Computed values

r2SCAN run on zinc-blende gallium arsenide, C(As)–Li(i) center, charge 0, C3v symmetry finished: Li–C bond length at the defect (64-site supercell, single k-point) = 2.253 Å, average distance between the defect C and its 4 neighbouring Ga atoms in a supercell of 64 lattice sites sampled at a single k-point = 2.098 Å, total spin magnetic moment = 0 μB